Simulation summary

DFT-PBEsol gives a (0 1 0)-oriented orthorhombic LiC surface in Immm, no. 71 (16.9 Å thick layer) a mean distance to the closest neighbouring atom of 1.720 Å, a slab thickness d between the centres of the outermost atoms of 15.54 Å and a shortest interatomic distance d_min of 1.257 Å.